Computed values

rock-salt CsCl was studied in PBEsol, where its a-axis length equals 6.889 Å, its D_calc equals 3.421 g/cc and its nearest-neighbor distance averaged over all atoms equals 3.444 Å. Experiment gives CsCl (Fm-3m) a = 7.02 Å (halite type, high-temperature phase) and a density of 3.23 g/cm³ (halite type, high-temperature phase).
Within PBEsol, Sc2Hf3C4P [R3m] is found to have an a-axis length of 3.301 Å, a unit-cell parameter c of 42.29 Å, a D_calc of 8.795 g/cc and a nearest-neighbor distance averaged over all atoms of 2.309 Å.
Within PBE, orthorhombic NiPtFeMn [No. 47] (under uniaxial strain of +1.6% in the [100] direction) is found to have an a-axis length of 3.717 Å, a length of lattice vector b of 3.745 Å, a unit-cell parameter c of 3.771 Å, a D_calc of 11.53 g/cc, a nearest-neighbor distance averaged over all atoms of 2.638 Å and a distance from manganese to the closest atom in its first coordination shell of 2.638 Å.
InGaSb2 [Cm] (-2.4% biaxial strain in the (100) plane) was studied in PBEsol, where its a-axis length equals 23.39 Å, its length of lattice vector b equals 4.358 Å, its unit-cell parameter c equals 7.563 Å, its D_calc equals 5.840 g/cc, its nearest-neighbor distance averaged over all atoms equals 2.660 Å and its distance from indium to the closest atom in its first coordination shell equals 2.755 Å.